The (001) surface of Sr2TaN3 (C2/c) (6.2 Å film) was studied in r2SCAN meta-GGA, where its E_surf equals 0.99 J/m2.

Within PET-MAD-S 1.6 (machine-learned potential), a (111) slab of GaMg₃ (Pm3̄m, #221) (thickness t = 12.5 Å) is found to have an E_surf of 0.64 J/m2.

The (110) surface of Co3Zn (P4/mmm) (5.3 Å film) was studied in HSE06 hybrid DFT (remark: doubtful: it includes the strain energy of another functional's geometry), where its E_surf equals 1.50 J/m2.

Within HISS, the (110) surface of Mg3ZnAl (C2/m) (16.7 Å film) (remark: doubtful: it includes the strain energy of another functional's geometry) is found to have an E_surf of 0.69 J/m2.

Within r2SCAN+SOC, the (110) surface of IrRhIn2 (Fm-3m) (6.8 Å film) is found to have an E_surf of 1.25 J/m2.

A (112̄0) slab of NiCo (P6̄m2, #187) (thickness t = 4.9 Å) was studied in DFT (PBEsol), where its E_surf equals 2.91 J/m2.

A (010) slab of Co₆FeMn₅ (Cmmm, #65) (thickness t = 11.9 Å) was studied in PET-OMat-S (machine-learned potential), where its E_surf equals 2.40 J/m2.

Within HSE06 hybrid DFT, a (100) slab of LaMgNO (Pca2₁, #29) (thickness t = 5.7 Å) is found to have an E_surf of 0.70 J/m2.

A (001) slab of AlCu₂ (I4₁/amd, #141) (thickness t = 5.6 Å) was studied in r2SCAN meta-GGA, where its E_surf equals 1.62 J/m2.

Within r2SCAN+rVV10, a (100) slab of MnCaCsCl₆ (C2, #5) (thickness t = 10.4 Å) (remark: doubtful: it includes the strain energy of another functional's geometry) is found to have an E_surf of 0.23 J/m2.

A (010) slab of nickel tungsten oxide (P2₁/c, #14) (thickness t = 7.0 Å) was studied in r2SCAN meta-GGA, where its E_surf equals 0.95 J/m2.

Within vdW-DF-cx, a (0001) slab of AgPd₃ (P6₃/mmc, #194) (thickness t = 9.1 Å) (remark: doubtful: it includes the strain energy of another functional's geometry) is found to have an E_surf of 1.66 J/m2.

A (101̄0) slab of Mo₃Ti₃Ge₂Si (P6̄2m, #189) (thickness t = 6.0 Å) was studied in DFT (PBEsol), where its E_surf equals 2.33 J/m2.

The (010) surface of NaAgN2O4 (Fdd2) (8.3 Å film) was studied in HSE06 hybrid DFT, where its E_surf equals 0.16 J/m2.

Within r2SCAN meta-GGA, the (110) surface of RuRh3 (P4/mmm) (3.8 Å film) is found to have an E_surf of 2.76 J/m2.

A (100) slab of CuRbO₂ (Cmcm, #63) (thickness t = 4.9 Å) was studied in HSE06 hybrid DFT, where its E_surf equals 0.17 J/m2.

A (110) slab of PtTi (P4/mmm, #123) (thickness t = 9.8 Å) was studied in r2SCAN+SOC (remark: doubtful: it includes the strain energy of another functional's geometry), where its E_surf equals 2.29 J/m2.

A (112̄0) slab of PbHgSr (P6₃mc, #186) (thickness t = 10.0 Å) was studied in rev-vdW-DF2 (remark: doubtful: it includes the strain energy of another functional's geometry), where its E_surf equals 0.67 J/m2.

Within vdW-DF3-opt2, a (110) slab of GaAgMgCa (F4̄3m, #216) (thickness t = 4.9 Å) (remark: doubtful: it includes the strain energy of another functional's geometry) is found to have an E_surf of 0.75 J/m2.

A (100) slab of ordered CdS₀.₄Te₀.₆ (Imm2, #44) (thickness t = 4.4 Å) was studied in DFT (PBEsol), where its E_surf equals 0.25 J/m2.

Within HSE06 hybrid DFT, a (001) slab of CoHfGe (Pnma, #62) (thickness t = 3.6 Å) (remark: doubtful: it includes the strain energy of another functional's geometry) is found to have an E_surf of 2.37 J/m2.

Within SevenNet-0 (machine-learned potential), the (10-10) surface of Mg6MnGa2 (P-62m) (6.9 Å film) (remark: not the ground state) is found to have an E_surf of 0.59 J/m2.

A (112̄0) slab of AlCuZr (P6̄m2, #187) (thickness t = 8.4 Å) was studied in WC (remark: doubtful: it includes the strain energy of another functional's geometry), where its E_surf equals 2.13 J/m2.

A (101̄0) slab of Mo₂Ti (P3̄m1, #164) (thickness t = 7.6 Å) was studied in EAM (force field), where its E_surf equals 2.34 J/m2.

Within r2SCAN meta-GGA, a (110) slab of half-Heusler BiPdYb (thickness t = 11.7 Å) (remark: doubtful) is found to have an E_surf of 0.92 J/m2.

Within optB88-vdW, a (112̄0) slab of Au₂InSb (R3̄m, #166) (thickness t = 10.4 Å) (remark: doubtful: it includes the strain energy of another functional's geometry) is found to have an E_surf of 0.75 J/m2.

A (010) slab of GaIrYLa (Amm2, #38) (thickness t = 10.4 Å) was studied in r2SCAN meta-GGA, where its E_surf equals 1.03 J/m2.

A (010) slab of Cu₂GeO₃ (Cc, #9) (thickness t = 15.9 Å) was studied in r2SCAN meta-GGA (remark: doubtful: the cells may differ in a second way, such as a distortion that only some of them made, so their differences needn't come from the stated change), where its E_surf equals 0.67 J/m2.

A (100) slab of K2NiF4-type calcium orthosilicate (I4/mmm, #139) (thickness t = 7.1 Å) was studied in r2SCAN+D3(BJ), where its E_surf equals 1.56 J/m2.

Within r2SCAN meta-GGA, the (010) surface of Sr2ZnNBi (P21/m) (4.2 Å film) is found to have an E_surf of 0.62 J/m2.

Within DFT-LDA, a (110) slab of ordered CdS₀.₅Se₀.₅ (I4₁/amd, #141) (thickness t = 3.9 Å) (remark: doubtful: it includes the strain energy of another functional's geometry) is found to have an E_surf of 0.54 J/m2.

Within r2SCAN+SOC, the (11-20) surface of Hf2CSb (P63/mmc) (6.8 Å film) (remark: doubtful: it includes the strain energy of another functional's geometry) is found to have an E_surf of 1.80 J/m2.